Calculated properties

MgZr3Ir2NiAlGa in #6 by optB88-vdW (remark: doubtful: it includes the strain energy of another functional's geometry) -> E_mix (ref. MgZr3Ir2NiAl2 and MgZr3Ir2NiGa2, both Amm2) -0.314 meV/atom